Formula, Case, Method, Remark, Energy change on moving a substitutional solute atom from bulk NiSi to the TaN fracture surface [eV]
Cl substituting for Ni at the coincidence interface of Pnma NiSi(010) with Ta-terminated WC-type TaN(0001), "one solute atom per 1.42 nm², matched at 5:19 surface cells, rotated by 7.4°, TaN strained by 3.5% and -3%", r²SCAN, "not checked against measurements; an idealized interface, with no sites tried inside the TaN; the host has moments that may be an artifact; the conductor would break within itself first", -7.72